DFT results

crystal & space group & case & theory & phonon frequency at 50% of cumulative κ$_{lat}$ (grain size 100 nm) [cm^-1] & phonon frequency at 90% of cumulative κ$_{lat}$ (grain size 100 nm) [cm^-1] \\
\hline
orthorhombic Gd$_{2}$SnS$_{5}$ (gadolinium tin sulfide) & Pbam, #55 & at T = 600 K & r2SCAN meta-GGA & 68 & 187 \\
orthorhombic Bi$_{12}$FeO$_{20}$ (bismuth iron oxide) & I222, #23 & at T = 300 K & r2SCAN+U & 29 & 295 \\
AgCo5S8 & F-43m & at 600 K & r2SCAN meta-GGA & 71 & 207 \\
orthorhombic Mg$_{3}$Ta$_{2}$O$_{8}$ (magnesium tantalum oxide) & Cmce, #64 & at T = 300 K & r2SCAN meta-GGA & 74 & 244 \\